When a Ni substitutional on B in c-BP (+1 charge state, 1 × 10²⁰ defects per cm³, at 300 K within the relaxation time approximation, excluding scattering by free carriers) is calculated with r2SCAN + T-matrix and Boltzmann transport (remark: this method missed its lab check on dopants that give free carriers; rough, as its electronic state depends on the k-points), the frequency below which phonons contribute 50% of κ$_{L}$ is 4.7 THz and the phonon mean free path Λ corresponding to a normalized cumulative thermal conductivity of 50% is 83 nm.